Computed values

According to r²SCAN on HSE06 geometries, the Mg_Hf-Ta_Hf associate in ordered Hf₀.₅Zr₀.₅O₂ (Pc) (polar orthorhombic phase, Hf and Zr in alternate (001) planes, charge -2, spin 1/2, about C1 symmetry, nucleus: O with 1 Ta at 2.12 Å, 2 Zr at 2.15 to 2.23 Å and 1 Hf at 2.25 Å, 2.12 Å from the atom with the most spin) has a ¹⁷O NQCC of 0.88 MHz and a spin density integrated over the atom's Voronoi cell of 0.038 electrons.

According to HSE06 hybrid DFT, the Hf_La-Hf_La associate in A-lanthanum sesquioxide (charge +1, spin 1/2, about C1 symmetry, nucleus: O with 1 Hf at 2.05 Å and 3 La at 2.39 to 2.46 Å, 2.05 Å from the atom with the most spin, mean of 2 alike) (remark: this charge is never the stable one; the sign means little, as η is near 1) has a ¹⁷O NQCC of 0.60 MHz and an EFG asymmetry parameter η of 0.94.

According to HSE06 hybrid DFT, Pt on Zr's site in monoclinic ZrO2 (P21/c) (charge +2, spin 1, about C1 symmetry, nucleus: O with 3 Zr at 2.05 to 2.20 Å, 2.76 Å from the atom with the most spin) (remark: a lower, rearranged state exists; the sign means little, as η is near 1) has a ¹⁷O NQCC of 1.18 MHz and an EFG asymmetry parameter η of 0.99.

At the r²SCAN on HSE06 geometries level, the Ca_Al-Mg_Al associate in sapphire (aluminum(III) oxide) (charge -1, spin 1/2, about C1 symmetry, nucleus: O with 3 Al at 1.85 to 1.97 Å and 1 Mg at 2.21 Å, 2.16 Å from the atom with the most spin) shows a ¹⁷O NQCC of -6.24 MHz and a spin density integrated over the atom's Voronoi cell of 0.408 electrons.

At the HSE06 hybrid DFT level, the C_O-Ca_Hf associate in monoclinic hafnium(IV) oxide (P2₁/c) (charge -1, spin 1/2, on the O site with 3 Hf at a mean 2.08 Å, about C1 symmetry, nucleus: O with 3 Hf at 2.04 to 2.14 Å, 2.72 Å from the atom with the most spin) (remark: the sign means little, as η is near 1) shows a ¹⁷O NQCC of -0.74 MHz and an EFG asymmetry parameter η of 0.99.

According to r²SCAN on HSE06 geometries, the N_O-v_O associate in cubic yttrium sesquioxide (Ia3̄) (charge +2, spin 1/2, about C1 symmetry, nucleus: O with 4 Y at 2.22 to 2.42 Å, 4.16 Å from the atom with the most spin) has a ¹⁷O NQCC of -1.32 MHz and a spin density integrated over the atom's Voronoi cell of 0.019 electrons.

At the r²SCAN on HSE06 geometries level, N on O's site next to N on O's site in rutile SnO2 (P42/mnm) (charge +2, spin 1, about C1 symmetry, nucleus: O with 3 Sn at 2.06 Å, 3.61 Å from the atom with the most spin) shows a ¹⁷O NQCC of 6.30 MHz and a spin density integrated over the atom's Voronoi cell of 0.035 electrons.

According to PBEsol on HSE06 geometries, the C_O-Ti_Ga associate in β-gallium sesquioxide (charge 0, spin 1/2, on the Ga site with 6 O at a mean 2.00 Å and the O site with 3 Ga at a mean 1.87 Å, about Cs symmetry, nucleus: O with 2 Ga at 1.85 to 2.00 Å and 1 Ti at 1.92 Å, 2.89 Å from the atom with the most spin, mean of 2 alike) (remark: this charge is never the stable one; the sign means little, as η is near 1) has a ¹⁷O NQCC of 3.51 MHz.

At the HSE06 hybrid DFT level, the F_O-Hᵢ associate in hafnon (hafnium(IV) silicate) (charge +1, spin 1/2, about C1 symmetry, nucleus: O with 1 Si at 1.64 Å and 2 Hf at 2.14 to 2.27 Å, 2.19 Å from the atom with the most spin) (remark: this charge is never the stable one; the sign means little, as η is near 1) shows a ¹⁷O NQCC of -3.04 MHz and an EFG asymmetry parameter η of 0.94.

At the r²SCAN on HSE06 geometries level, the S_O-Naᵢ associate in α-quartz silicon(IV) oxide (charge 0, spin 1/2, about C1 symmetry, nucleus: O with 2 Si at 1.59 to 1.70 Å and 1 Na at 2.17 Å, 1.7 Å from the atom with the most spin) shows a ¹⁷O NQCC of -5.57 MHz and a spin density integrated over the atom's Voronoi cell of 0.017 electrons.

At the r²SCAN on HSE06 geometries level, the point defect Cr_Ti in anatase titanium(IV) oxide (charge 0, spin 1, about C2v symmetry, nucleus: O with 2 Ti at 1.88 to 1.89 Å and 1 Cr at 2.06 Å, 2.06 Å from the atom with the most spin) shows a ¹⁷O NQCC of 1.58 MHz and a spin density integrated over the atom's Voronoi cell of 0.008 electrons.

At the HSE06 hybrid DFT level, the point defect Ni_Zn in wurtzite zinc monoxide (charge 0, spin 1, about Cs symmetry, nucleus: O with 3 Zn at 1.96 to 1.97 Å and 1 Ni at 1.99 Å, 1.99 Å from the atom with the most spin) shows a ¹⁷O NQCC of 1.18 MHz, an EFG asymmetry parameter η of 0.21, a spin density integrated over the atom's Voronoi cell of 0.032 electrons and a spin-up minus spin-down p occupation in the atom's PAW sphere of 0.024 electrons.

According to r²SCAN on HSE06 geometries, the v_O-v_Si associate in zircon (ZrSiO₄) (charge -3, spin 1/2, about Cs symmetry, nucleus: O with 1 Si at 1.62 Å and 2 Zr at 2.15 to 2.25 Å, 2.15 Å from the atom with the most spin) has a ¹⁷O NQCC of -2.56 MHz and a spin density integrated over the atom's Voronoi cell of 0.018 electrons.

At the r²SCAN on HSE06 geometries level, Ti on Mg's site next to interstitial H in MgO (Fm-3m) (charge 0, spin 1/2, about Cs symmetry, nucleus: O with 5 Mg at 2.11 to 2.14 Å and 1 Ti at 2.15 Å, 2.15 Å from the atom with the most spin, mean of 2 alike) shows a ¹⁷O NQCC of -0.62 MHz and a spin density integrated over the atom's Voronoi cell of 0.011 electrons.

At the r²SCAN on HSE06 geometries level, the point defect Pt_Ti in tetragonal strontium titanium trioxide (I4/mcm) (charge +1, spin 1/2, about C1 symmetry, nucleus: O with 2 Ti at 1.88 to 2.04 Å and 2 Sr at 2.66 to 2.68 Å, 4.24 Å from the atom with the most spin) (remark: some of the distortion may be the host's own) shows a ¹⁷O NQCC of -0.95 MHz and a spin density integrated over the atom's Voronoi cell of 0.024 electrons.

According to DD-PBE0 on HSE06 geometries, the Zn_Ga-v_O associate in monoclinic indium gallium zinc oxide (P2/m) (Ga and Zn ordered in rows, charge 0, spin 1/2, on the O site with 2 Ga and 2 Zn at a mean 1.99 Å, about Cs symmetry, nucleus: O with 2 Ga at 1.87 to 1.95 Å and 2 Zn at 2.05 to 2.21 Å, 2.21 Å from the atom with the most spin, mean of 2 alike) (remark: this charge is never the stable one; the sign means little, as η is near 1) has a ¹⁷O NQCC of 3.32 MHz.